Calculated properties

formula  symmetry  system  method  remark  result
tetragonal Cu₄CdZnSn₂S₈  P-42m, #111  -  DFT (r2SCAN)  -  lattice thermal conductivity along c at 300 K by the Boltzmann equation in r2SCAN 5.97 W/(m K)
orthorhombic Mg₃Se₂S  Cmc2₁, #36  temperature: 300  DFT (r2SCAN)  -  lattice thermal conductivity along c at 300 K by the Boltzmann equation in r2SCAN 13.70 W/(m K)
rhombohedral BaZnOTe  R3m, #160  temperature: 300  DFT (r2SCAN)  -  lattice thermal conductivity along c at 300 K by the Boltzmann equation in r2SCAN 2.82 W/(m K)
monoclinic CuIn₂AsTe₂  Cc, #9  temperature: 300  r²SCAN+rVV10  -  lattice thermal conductivity along c at 300 K by the Boltzmann equation in r2SCAN 6.86 W/(m K)
orthorhombic Ge₂ON₂  Cmc2₁, #36  temperature: 300, grain: 20  DFT (r2SCAN)  -  lattice thermal conductivity along c at 300 K by the Boltzmann equation in r2SCAN 49.69 W/(m K)
rhombohedral CdGaSbTe  R3m, #160  temperature: 300  r²SCAN+rVV10  -  lattice thermal conductivity along c at 300 K by the Boltzmann equation in r2SCAN 6.07 W/(m K)
orthorhombic Mg₂AsN₃  Cmc2₁, #36  temperature: 300, grain: 40  DFT (r2SCAN)  -  lattice thermal conductivity along c at 300 K by the Boltzmann equation in r2SCAN 49.04 W/(m K)
rhombohedral GeSiTe₃  R3, #146  temperature: 300  r²SCAN+rVV10  -  lattice thermal conductivity along c at 300 K by the Boltzmann equation in r2SCAN 0.45 W/(m K)
CdAsP  Pna21  temperature: 300  DFT (r2SCAN)  -  lattice thermal conductivity along c at 300 K by the Boltzmann equation in r2SCAN 6.52 W/(m K)
AgZnGaS3  I-42d  temperature: 300  DFT (r2SCAN)  -  lattice thermal conductivity along c at 300 K by the Boltzmann equation in r2SCAN 2.06 W/(m K)
MgHgTe2  I-42d  temperature: 300  r²SCAN+rVV10  -  lattice thermal conductivity along c at 300 K by the Boltzmann equation in r2SCAN 0.70 W/(m K); rise in the lattice thermal conductivity in r2SCAN with dispersion forces at 300 K with one isotope of each element 0.8 %
tetragonal CuBeGaSe₃  I-42d, #122  temperature: 300  r²SCAN+rVV10  -  lattice thermal conductivity along c at 300 K by the Boltzmann equation in r2SCAN 8.61 W/(m K)
NaAcS2  R-3m  temperature: 300, grain: 20  DFT (r2SCAN)  -  lattice thermal conductivity along c at 300 K by the Boltzmann equation in r2SCAN 1.13 W/(m K)
orthorhombic ordered Ga₀.₅Al₀.₅N  Pna2₁, #33  temperature: 300  DFT (r2SCAN)  -  lattice thermal conductivity along c at 300 K by the Boltzmann equation in r2SCAN 108.63 W/(m K)
tetragonal CuCd₂GaTe₄  I-4, #82  temperature: 300  DFT (r2SCAN)  -  lattice thermal conductivity along c at 300 K by the Boltzmann equation in r2SCAN 4.36 W/(m K)
Cd2ZnS3  Cmc21  temperature: 300  DFT (r2SCAN)  -  lattice thermal conductivity along c at 300 K by the Boltzmann equation in r2SCAN 9.45 W/(m K)
tetragonal HgGa₄As₄S  I-4, #82  temperature: 300, grain: 20  r²SCAN+rVV10  -  lattice thermal conductivity along c at 300 K by the Boltzmann equation in r2SCAN 4.28 W/(m K)
antiperovskite lithium oxide bromide  Pm-3m, #221  temperature: 300  DFT (r2SCAN)  -  lattice thermal conductivity along c at 300 K by the Boltzmann equation in r2SCAN 5.10 W/(m K)
monoclinic MgSb₂Se₄  C2/m, #12  temperature: 300  r²SCAN+rVV10  -  lattice thermal conductivity along c at 300 K by the Boltzmann equation in r2SCAN 0.72 W/(m K)
Cu2ZnSiTe4  I-4  temperature: 300  DFT (r2SCAN)  -  lattice thermal conductivity along c at 300 K by the Boltzmann equation in r2SCAN 7.72 W/(m K)
rhombohedral InGeTe  R-3m, #166  -  r²SCAN+rVV10  without scattering by electrons  lattice thermal conductivity along c at 300 K by the Boltzmann equation in r2SCAN 1.70 W/(m K)
triclinic Y₄Zr₃O₁₂  P1, #1  temperature: 300  DFT (r2SCAN)  -  lattice thermal conductivity along c at 300 K by the Boltzmann equation in r2SCAN 3.09 W/(m K)
orthorhombic CdGaSbS  Pmn2₁, #31  temperature: 300  r²SCAN+rVV10  -  lattice thermal conductivity along c at 300 K by the Boltzmann equation in r2SCAN 8.83 W/(m K)
tetragonal AgMg₂AlSe₄  I-42m, #121  -  DFT (r2SCAN)  -  lattice thermal conductivity along c at 300 K by the Boltzmann equation in r2SCAN 2.67 W/(m K)
tetragonal AgZn₂InTe₄  I-4, #82  temperature: 300  r²SCAN+rVV10  -  lattice thermal conductivity along c at 300 K by the Boltzmann equation in r2SCAN 3.50 W/(m K)
monoclinic yttrium oxytelluride (Y₂O₂Te)  C2/c, #15  temperature: 300  DFT (r2SCAN)  -  lattice thermal conductivity along c at 300 K by the Boltzmann equation in r2SCAN 6.17 W/(m K)
orthorhombic CaBeO₂  P2₁2₁2₁, #19  temperature: 300  DFT (r2SCAN)  -  lattice thermal conductivity along c at 300 K by the Boltzmann equation in r2SCAN 4.84 W/(m K)
trigonal MgHgSeS  P3m1, #156  temperature: 300  DFT (r2SCAN)  -  lattice thermal conductivity along c at 300 K by the Boltzmann equation in r2SCAN 1.00 W/(m K)
monoclinic Sr₂PdO₃  C2/c, #15  temperature: 300, grain: 20  DFT (r2SCAN)  -  lattice thermal conductivity along c at 300 K by the Boltzmann equation in r2SCAN 2.29 W/(m K)
HgGa4Sb4Te  Cm  temperature: 300  r²SCAN+rVV10  -  lattice thermal conductivity along c at 300 K by the Boltzmann equation in r2SCAN 2.42 W/(m K)
tetragonal ordered Hg₀.₂Cd₀.₈Te  I-4, #82  temperature: 300  r²SCAN+rVV10  -  lattice thermal conductivity along c at 300 K by the Boltzmann equation in r2SCAN 1.31 W/(m K)
Zr3Te4S2  P3m1  -  r²SCAN+rVV10  without scattering by electrons; metallic, and in good metals electrons carry most of the heat; the lattice part leaves out scattering by electrons, so may be too high  lattice thermal conductivity along c at 300 K by the Boltzmann equation in r2SCAN 0.73 W/(m K)